Simulation summary

crystal  space group  system  method  remark  result
amorphous In-Zn oxide (In:Zn = 1:5)  -  Zn atom (neighbours O at 1.93, 1.93 and 2.08 Å; nearest metal Zn at 2.47 Å; 2.16 Å from the defect) with the most spin in its sphere at an O vacancy holding one H (charge 0; as H on metal; the missing O was bonded to 1 In and 3 Zn; nearest metals Zn at 1.7 Å, Zn at 2.0 Å, Zn at 2.2 Å, In at 2.7 Å and Zn at 3.2 Å)  LAK on r²SCAN geometries  not checked against measurements; a learned potential made the glass; the isotropic part lacks core polarization  Fermi contact term a$_{iso}$ for ⁶⁷Zn 331 MHz; ⁶⁷Zn hyperfine coupling A$_{xx}$ (smallest-magnitude principal value) 317 MHz; ⁶⁷Zn hyperfine tensor eigenvalue of second-largest magnitude 319 MHz; ⁶⁷Zn hyperfine tensor eigenvalue of greatest magnitude 357 MHz
InGaZnO$_{4}$ (amorphous, low density, 5.53 g/cm³)  -  Zn atom (bonded to 4 O; 3.24 Å from the defect) at an O vacancy with one H 3.2 Å away (charge -1; as H on metal; the missing O was bonded to 3 In and 1 Ga; the metals nearest to the vacant site are Zn at 1.4 Å, In at 1.8 Å, In at 2.3 Å, Ga at 3.0 Å and Ga at 3.5 Å)  r²SCAN  not checked against measurements; a learned potential made the glass; metals trap two of the electrons, and in HSE06 such forms are almost never as stable as charge +1; includes a lasting rearrangement of the glass; without the cell's charged background, about 0.2 eV higher per unit of positive charge; with the core hole its sign may differ  initial-state Zn 1s core-level binding energy shift relative to the Zn average in the defect-free film -0.26 eV; change in the atom's initial-state Zn 1s binding energy on introducing the defect -0.21 eV
H$_{2}$O* + F* → HF* + OH* on Mo(321) predosed to 10.8 F per nm²  -  slab cell with a surface area of 1.11 nm²  RPBE//rev-vdW-DF2  -  activation energy E$_{a}$ (reference: reactants adsorbed separately) 0.38 eV; reverse activation barrier from the separately adsorbed products 0.50 eV
NiCl$_{2}$ adsorbed on the N(CH$_{3}$)$_{2}$-precovered Si-terminated NiSi$_{2}$(111) surface (3.5 N(CH$_{3}$)$_{2}$/nm²)  -  slab cell with a surface area of 1.15 nm²  rev-vdW-DF2  it may split as it lands  minimum bond length from adsorbed-species nickel to surface silicon 2.31 Å; shortest Ni(adsorbate)–Ni(surface) bond length 2.43 Å; minimum bond length from adsorbed-species chlorine to surface silicon 2.18 Å; length of the longest Ni-Cl bond within the adsorbed species 2.54 Å
Ti$_{3}$SiC$_{2}$  P6$_{3}$/mmc, no. 194  gallium diffusion via vacancies, substituting for Si, as a complex with a vacant Si site  r²SCAN  not checked against measurements  vacancy–solute binding energy, positive for attraction -0.02 eV
interstitial Fe in a-SiCN:H with 39 at.% H  -  charge state +3, E$_{F}$ at midgap, averaged over the lowest-energy site of each cell  r²SCAN+rVV10 on r²SCAN geometries  not checked against measurements; the glass is a bond-switching model; charge or spin leaves the guest in some cells; an electronic state is unsure; the glass settled further in some cells  heat of solution relative to bulk Fe 7.15 eV; incorporation energy relative to an isolated Fe atom 2.26 eV
homogeneous gas-phase protolytic reaction between SiH(CH$_{3}$)$_{3}$ and HBr producing SiBr(CH$_{3}$)$_{3}$ and H$_{2}$  -  -  ωB97X-D3(BJ)  -  internuclear separation of the reacting Si–H bond in the first reactant 1.49 Å; Mayer bond order of the first reactant's reacting silicon–hydrogen bond 0.94; Hirshfeld charge of Si in the first reactant 0.36 e; H–Br bond length (reacting bond, second reactant) 1.42 Å; Mayer bond order of the reacting H-Br bond in the second reactant 0.99
α-cristobalite SiO2(101) with 2.4 OSiMe3 and 2.4 OH per nm²  -  N atom (in a molecule with no bond to the surface; bonded to C and Mo; one of 2 alike) of intact adsorbed Mo(NtBu)2(NMe2)2, coverage 0.61 per nm²  r²SCAN+rVV10  one of several forms of this termination  length of the N–C bond 1.44 Å; length of the N–Mo bond 1.76 Å; height along the surface normal, measured from the adsorbate-free slab's topmost heavy atom 2.9 Å
Ru$_{2}$Al$_{3}$  I4/mmm, no. 139  Ag$_{Ru}$  r²SCAN  -  Bader charge on Ag -1.32 e; atomic magnetic moment of silver 0 μB; Ω$_{rel}$ 4.8 Å^3; d$_{min}$(Ag-Al) 2.64 Å; d$_{min}$(Ag-Ru) 2.91 Å
Rh(acac)3* → Rh(CH$_{3}$C(O)CHC(CH$_{2}$)O)(acac)2* + H* (acac = acetylacetonate) on Rh(211) with a preadsorbed H layer of 10.1 per nm²  -  1.78 nm² cell, acac: acetylacetonate  harmonic transition-state theory on RPBE//rev-vdW-DF2  any barrier to entering the layer is left out; may be too fast, as any rise to the separated fragments isn't counted  log10 of the reactive sticking probability at 300 °C, assuming no blocking by the layer -22.8
SiC  F-43m, no. 216  compressed along the [110] axis, cell otherwise free to relax  r²SCAN  past the first instability in r2SCAN  length of the most stretched Si–C bond at 24% compressive strain 1.854 Å
Ir(111) (clean surface)  -  surface Ir atom (bonded to 9 Ir, and to Se of the adsorbate; 0.1 Å above the adsorbate-free surface's top heavy atom) beside intact adsorbed H2Se, adsorbed at an areal density of 0.98/nm²  r²SCAN+rVV10  at best metastable, as a reacted form is lower  minimum bond distance r$_{min}$(Ir–Ir) 2.73 Å; Ir-Ir bond length (max) 2.74 Å; Ir–Se(ads) bond length 2.45 Å
clean In$_{0.5}$Ga$_{0.5}$As(110)  -  O atom (bonded to C, and to Ga of the surface; accepting an H bond from O) of intact adsorbed hexafluoroacetylacetone (enol), adsorbed at an areal density of 0.69/nm²  r²SCAN on r²SCAN+rVV10 geometries  the alloy is an ordered stand-in  Bader charge on O in the ground state -1.25 e; Bader charge of O with the core hole (hole charge included) -0.75 e; number of electrons gained by the adsorbate on core-hole formation from Bader analysis, which overestimates the charge transfer 0.35
a-Y$_{2}$Si$_{2}$O$_{7}$  -  one N2 molecule, at one cell's bottleneck, in a ring of 3 Y, 2 Si and 5 O atoms, centred 1.74 Å from the nearest atom of the undisturbed glass, closest contact N to O 2.27 Å  PBE0-D3(BJ) on r²SCAN+rVV10 geometries  not checked against measurements; a learned potential made the glass; bonds of the glass change; a lower path may be missing  activation energy for permeation, from the gas phase to the top of the easiest path through the glass 2.78 eV; migration barrier from the lowest-energy site to the highest saddle point on the most favorable path through the glass 2.38 eV
the reaction CH3CH2OH* → CH3CH2O* + H* on Ru(0001) precovered with 5.9 Cl per nm²  -  1.02 nm² cell  rev-vdW-DF2  -  O-H bond length in the transition state (breaking bond) 1.44 Å; ν$_{imag}$ of the transition state (magnitude, slab frozen) 1170 cm⁻¹; q$_{ads}$(TS), net Bader charge -0.30 e; ZPE correction to E$_{a}$,fwd -0.23 eV
baddeleyite-type HfO$_{2}$  -  La$_{Hf}$-Lu$_{Hf}$, charge -1, spin 1/2, about C1 symmetry, nucleus: La with 7 O at 2.24 to 2.45 Å, part of the defect, 2.3 Å from the atom with the most spin  HSE  this charge is never the stable one; the isotropic part lacks core polarization  ¹³⁹La isotropic hyperfine coupling constant 173 MHz; b(¹³⁹La) (A∥ = a$_{iso}$ + 2b) 51.9 MHz